r²SCAN run on Sr3Ni2Ga3 (C2/m) finished: surface energy for the energetically favored orientation and termination = 0.38 J/m2
r²SCAN run on Hf₅C₄O (C2/m) finished: surface energy for the energetically favored orientation and termination = 1.78 J/m2, work function of the most stable termination of the lowest-energy surface = 3.00 eV
r²SCAN run on Ta₂AlC MAX phase (P6₃/mmc) finished: surface energy for the energetically favored orientation and termination = 1.99 J/m2, work function of the most stable termination of the lowest-energy surface = 4.26 eV
r²SCAN run on InHf3N2 (P63/mmc) finished: surface energy for the energetically favored orientation and termination = 1.67 J/m2, work function of the most stable termination of the lowest-energy surface = 3.42 eV
r²SCAN+rVV10 run on intermetallic UNi₄Zn (F4̄3m) finished: surface energy for the energetically favored orientation and termination = 1.83 J/m2
r²SCAN+rVV10 run on platinum telluride (PtTe₅) (P2/m) finished: surface energy for the energetically favored orientation and termination = 0.25 J/m2, work function of the most stable termination of the lowest-energy surface = 4.47 eV
r²SCAN run on intermetallic PaTc₂Al (Fm3̄m) finished: surface energy for the energetically favored orientation and termination = 1.44 J/m2, work function of the most stable termination of the lowest-energy surface = 3.59 eV
r²SCAN+rVV10 run on Ba6Bi3O2 (I4/mmm) finished: surface energy for the energetically favored orientation and termination = 0.32 J/m2, work function of the most stable termination of the lowest-energy surface = 3.30 eV
r²SCAN run on zirconium nitride (Zr₂N) (P4₂/mnm) finished: surface energy for the energetically favored orientation and termination = 1.93 J/m2
r²SCAN run on MnRuP (P-62m) finished: surface energy for the energetically favored orientation and termination = 1.54 J/m2
r²SCAN run on intermetallic MnFeSn₄ (I422) finished: surface energy for the energetically favored orientation and termination = 0.57 J/m2, work function of the most stable termination of the lowest-energy surface = 4.48 eV
r²SCAN run on yttrium zirconium nitride (Y₅ZrN₆) (C2/m) finished: surface energy for the energetically favored orientation and termination = 1.21 J/m2, work function of the most stable termination of the lowest-energy surface = 1.88 eV